DFT results

DFT (r2SCAN) predicts that YScZn10 (Pmmm) has a permittivity at 633 nm (ε1) of 4.2 and a permittivity at 633 nm (ε2) of 21.

DFT (r2SCAN) gives BaLaCuTiO6 (Pmma) a mean electron mass of 1.40 m_e.

r2SCAN+rVV10 predicts that Sb2O2(CO3) (Cm) has a bulk over shear modulus of 1.67, a longitudinal sound speed of 3.47 km/s, a transverse sound speed of 2.00 km/s, a mean sound speed of 2.23 km/s, a Debye temperature of 274 K and a minimum lattice thermal conductivity of 0.71 W/(m K).

DFT (r2SCAN) gives Sc4Ni2Ru (R-3m) a plasma frequency of 3.95 eV, a rms Fermi velocity of 4.50 ×10⁵ m/s, a resistivity times mean free path of 14.5 ×10⁻¹⁶ Ω m², a lowest plasma frequency of 3.87 eV, a highest plasma frequency of 4.09 eV and a resistivity times mean free path along best axis of 13.8 ×10⁻¹⁶ Ω m².

DFT (r2SCAN) predicts that Cs4Ag3CuF12 (Im-3m) has an energy of formation of -2.2 eV/atom.

DFT (r2SCAN) gives Ag5Sb (C2/m) a states at Fermi level with spin-orbit coupling of 0.31 per eV per atom.

DFT (r2SCAN) gives HgPdF5 (C2/c) a mean electron mass of 1.70 m_e.

DFT (r2SCAN) gives NbRh2Cu (P4/mmm) an interband ε2 (3 eV) of 29 and an interband ε2 (5 eV) of 9.1.

r2SCAN+rVV10 gives Na2TbAcSe4 (P2/m) a hole mass (normal to the bc plane) of 0.80 m_e, a hole mass (along c) of 1.9 m_e and a hole mass (along b) of 2.1 m_e.

r2SCAN+rVV10 gives RbP5 (Pmc21) a bulk modulus of 26 GPa.

DFT (r2SCAN) predicts that CoRh2Te2 (Ibam) has a mean Bader basin volume (Co) of 11.3 Å³, a mean Bader basin volume (Rh) of 16.9 Å³ and a mean Bader basin volume (Te) of 20.8 Å³.

DFT (r2SCAN) gives Mg2Ag3Ga (Cmmm) a wavelength (dip in reflectance) of 560 nm and a reflectance (dip in reflectance) of 68 %.